{"compound": "CuAsSe4", "space_group": "C2/m, no. 12", "system": "strained +5.4% in shear between [100] and [010]", "method": "DFT-r2SCAN", "D(E) averaged from about 0.2 eV below to about 0.2 eV above EF [states/eV per atom]": 0.502}
{"compound": "Ag3TaSSe3", "space_group": "R3m, no. 160", "system": "(11-20)-plane biaxial strain: +1%", "method": "DFT-PBEsol", "hole effective mass mh* harmonically averaged over directions [mₑ]": 0.632, "energy difference ΔE with respect to the unstrained lattice [meV/atom]": 0.731, "half-trace of the in-plane stress tensor (compression negative) [GPa]": 0.444}
{"compound": "Ba4YBiO8", "space_group": "Cmmm, no. 65", "method": "DFT-HSE06", "calculated band gap [eV]": 3.4}
{"compound": "PuO", "space_group": "R-3m, no. 166", "system": "+2.4% uniaxial deformation along [1-100], cell otherwise fixed", "method": "DFT-HSE06", "remark": "doubtful: the cells may be in different spin or electronic states, so their differences needn't come from the stated change", "D(E) averaged from about 0.4 eV below to about 0.4 eV above EF [states/eV per atom]": 0.263, "largest atomic spin magnetic moment [μ_B]": 4.511}